At the SevenNet-0+D3(BJ) (machine-learned potential) level, Ba2HfS4 [I4/mmm] (-2.25% (001) biaxial strain, out-of-plane dimension fixed) shows a strain energy of 13.40 meV per atom and an average in-plane normal stress (+ tensile, − compressive) of -3.759 GPa. At the Stillinger-Weber (force field) level, Cd3STe2 [Imm2] (-2% (001) biaxial strain) shows a strain energy of 5.457 meV per atom and an average in-plane normal stress (+ tensile, − compressive) of -1.424 GPa. According to PET-MAD-S 1.6 (machine-learned potential), Mo3WO12 [Cm] (+2.4% biaxial strain in the (001) plane, other dimensions held) has a strain energy of 12.17 meV per atom and an average in-plane normal stress (+ tensile, − compressive) of 5.239 GPa. At the SevenNet-l3i5 (machine-learned potential) level, calcium metagermanate perovskite [Pnma] (uniaxial strain ∥ [001]: -0.5%) shows a strain energy of 0.190 meV per atom and an axial stress under uniaxial loading (tensile positive) of -1.121 GPa. According to DFT-r2SCAN, Al2B3N5 [I-4m2] (+2% (100) biaxial strain, out-of-plane dimension fixed) has a strain energy of 13.87 meV per atom and an average in-plane normal stress (+ tensile, − compressive) of 14.67 GPa. According to DFT-PBEsol, hafnium germanate [Cmmm] (+3% (001) biaxial strain) has a strain energy of 21.93 meV per atom and an average in-plane normal stress (+ tensile, − compressive) of 10.43 GPa. According to TM, TiSi2C3 [P3m1] (-1% uniaxial strain along [0001]) has a strain energy of 1.400 meV per atom and an axial stress under uniaxial loading (tensile positive) of -3.942 GPa. At the DFT-r2SCAN level, AlB2P3 [P3m1] (uniaxial strain ∥ [0001]: -0.75%) shows a strain energy of 0.871 meV per atom and an axial stress under uniaxial loading (tensile positive) of -2.470 GPa. According to DFT-PBEsol, Cs2Sn2Cl5I [Amm2] (+1% (001) biaxial strain) has a strain energy of 1.198 meV per atom and an average in-plane normal stress (+ tensile, − compressive) of 0.523 GPa. According to MACE-MPA-0+D3(BJ) (machine-learned potential), Ca2AgO6I [R3] (+1.5% uniaxial strain along [1-100]) has a strain energy of 0.821 meV per atom and an axial stress under uniaxial loading (tensile positive) of 1.237 GPa. According to SevenNet-0 (machine-learned potential), CaO3 [Aea2] (+1.5% biaxial strain in the (001) plane) has a strain energy of 1.663 meV per atom and an average in-plane normal stress (+ tensile, − compressive) of 1.360 GPa. According to rigid-ion Morse (force field), TiSnO4 [I-4m2] (+4.5% (001) biaxial strain, out-of-plane dimension fixed) has a strain energy of 61.43 meV per atom and an average in-plane normal stress (+ tensile, − compressive) of 15.47 GPa. According to PET-OMat-S (machine-learned potential), magnesium boron nitride [P4/mmm] (+2% (001) biaxial strain) has a strain energy of 6.302 meV per atom and an average in-plane normal stress (+ tensile, − compressive) of 4.437 GPa. According to r2SCAN+D3(BJ)-ATM, Rb3CuI2 [Immm] (+1.5% (001) biaxial strain) has a strain energy of 1.213 meV per atom and an average in-plane normal stress (+ tensile, − compressive) of 0.267 GPa. At the SevenNet-0 (machine-learned potential) level, Tl2CdZnF6 [P4/mmm] (+2.4% (001) biaxial strain, out-of-plane dimension fixed) shows a strain energy of 7.539 meV per atom and an average in-plane normal stress (+ tensile, − compressive) of 2.855 GPa. According to EAM (force field), B20 PtAl [P213] (-1.6% biaxial strain in the (111) plane) has a strain energy of 2.654 meV per atom and an average in-plane normal stress (+ tensile, − compressive) of -1.716 GPa. According to SevenNet-0 (machine-learned potential), CdIn2SnO6 [R3] (uniaxial strain ∥ [1-100]: +1.5%) has a strain energy of 1.318 meV per atom and an axial stress under uniaxial loading (tensile positive) of 2.095 GPa. According to PET-MAD-S 1.6+D3(BJ) (machine-learned potential), Sc2CF2 [R-3m] (+0.75% (0001) biaxial strain) has a strain energy of 1.293 meV per atom and an average in-plane normal stress (+ tensile, − compressive) of 2.112 GPa. According to DFT-r2SCAN, CdInPS [R3m] (+2.4% uniaxial strain along [0001], other dimensions held) has a strain energy of 4.817 meV per atom and an axial stress under uniaxial loading (tensile positive) of 2.658 GPa. At the vdW-DF-cx level, In2GeTe [I-42d] (-0.8% (001) biaxial strain) shows a strain energy of 0.508 meV per atom and an average in-plane normal stress (+ tensile, − compressive) of -0.452 GPa. According to MACE-MPA-0 (machine-learned potential), BeZn3Te4 [P-43m] (-1.5% (001) biaxial strain) has a strain energy of 2.550 meV per atom and an average in-plane normal stress (+ tensile, − compressive) of -0.982 GPa. According to SevenNet-0 (machine-learned potential), Mg2Zn3S4Te [R3m] (-0.75% biaxial strain in the (0001) plane) has a strain energy of 0.864 meV per atom and an average in-plane normal stress (+ tensile, − compressive) of -0.801 GPa. At the DFT-PBEsol level, powellite (calcium molybdate) (+1% (001) biaxial strain) shows a strain energy of 1.299 meV per atom and an average in-plane normal stress (+ tensile, − compressive) of 1.592 GPa. According to DFT-PBEsol, Ag5Sn [C2] (-2% (100) biaxial strain) (remark: doubtful) has a strain energy of 5.543 meV per atom.